At the DFT-PBEsol level, Ag2HgSnS2Se2 (C2) shows a ΔHf of -0.23 eV per atom.

At the DFT-HSE06 level, I substituting for Se (site 2 of 3) in Mg2CdSe3 (Cc) (1 in 18) (remark: doubtful: it includes the strain energy of another functional's geometry) shows a substitution energy of 2.13 eV.

According to DFT-r2SCAN, RhCoAl2 (P4/mmm) (remark: doubtful) has an electronic DOS in a window of about ±0.4 eV centered on the Fermi energy of 0.259 states/eV per atom, a DOS spin polarization near EF of 29.50 % and a maximum atom-resolved spin moment of 0.854 μ_B.

According to DFT-r2SCAN, hexagonal Sc2S (P63mc) has an electronic DOS in a window of about ±0.4 eV centered on the Fermi energy of 0.917 states/eV per atom.